Computed values

[BEEF-vdW] Ca4GaP [P4/mmm], P_i⁰ defect, 24-atom simulation cell: density of electronic states g(E) within roughly 0.4 eV on either side of the Fermi level = 0.427 states/eV per atom
[optB88-vdW] SrRu2IrGa4 [R-3m], Ru_Sr⁰ defect, 32-atom simulation cell: density of electronic states g(E) within roughly 0.4 eV on either side of the Fermi level = 0.643 states/eV per atom
[r2SCAN+SOC] CaLa6Te8 [I4/mmm], V_Te⁰ defect (5-fold site), 30-atom simulation cell: density of electronic states g(E) within roughly 0.4 eV on either side of the Fermi level = 0.526 states/eV per atom
[PBEsol] VCr3 [P4/mmm], Vac_V⁰ defect, 32-atom simulation cell: density of electronic states g(E) within roughly 0.4 eV on either side of the Fermi level = 0.793 states/eV per atom
[rev-vdW-DF2] PtAgCu6 [P4/mmm], neutral Ag vacancy, 32-atom cell: density of electronic states g(E) within roughly 0.4 eV on either side of the Fermi level = 0.328 states/eV per atom
[HSEsol] ordered Fe5Ga0.5Al2.5 [C2]: density of electronic states g(E) within roughly 0.4 eV on either side of the Fermi level = 0.328 states/eV per atom, spin polarization near E_F = -47.68 %, maximum local spin moment = 2.880 μB
[r²SCAN] Y3Cu4Ga4 [Immm]: density of electronic states g(E) within roughly 0.4 eV on either side of the Fermi level = 0.569 states/eV per atom
[PBEsol] Sm2S3 [Pnma]: density of electronic states g(E) within roughly 0.4 eV on either side of the Fermi level = 2.832 states/eV per atom, spin polarization near E_F = 95.69 %, maximum local spin moment = 5.256 μB
[PBEsol] Heusler NbRu2Al, substitutional vanadium on the Ru site, 1 in every 16 substituted: density of electronic states g(E) within roughly 0.4 eV on either side of the Fermi level = 0.222 states/eV per atom, spin polarization near E_F = -23.81 %, total magnetization of the cell = 2.881 μB, maximum local spin moment = 1.804 μB
[rev-vdW-DF2] WCr4Ga [F-43m], Cu substituting for Cr, 1 in 16: density of electronic states g(E) within roughly 0.4 eV on either side of the Fermi level = 0.759 states/eV per atom
[r²SCAN] Ti2Sn [P63/mmc], Si_Ti defect (11-fold site), 1 in every 24 substituted: density of electronic states g(E) within roughly 0.4 eV on either side of the Fermi level = 0.814 states/eV per atom
[HSE12] ordered Sr1.75Ca0.25Sb0.5As0.5 [Imma], long dopant–dopant distance: density of electronic states g(E) within roughly 0.4 eV on either side of the Fermi level = 0.377 states/eV per atom